First-principles data

Bi4MgTe7 (space group P-3m1)
functional: r2SCAN+rVV10
volume: 33.6 Å³/atom

hexagonal LiSnAs (space group P6$_3$mc)
functional: r2SCAN+rVV10
net moment: 0.00 μB/atom

(110) orthorhombic K$_4$NaTa$_5$O$_{15}$ surface (space group Pmm2)
functional: DFT-r2SCAN
surface energy: 1.15 J/m2

(411) tetragonal Nb$_5$AlSn$_2$ surface (space group I4/mcm)
functional: DFT-r2SCAN
work function: 4.15 eV